Computed values

Formula, Method, Remark, Thermochemical threshold energy at 0 K [eV]
EI fragmentation GeCl₄(NH₃) + e⁻ → [NH₃]⁺ + GeCl₄ + 2e⁻ (gas phase), r2SCAN-D4//ωB97X-D3(BJ), not checked against measurements, 10.10